Calculated properties

CaSnSe2 in I41/amd; r2SCAN+rVV10; net magnetic moment μ 0.00 μB/atom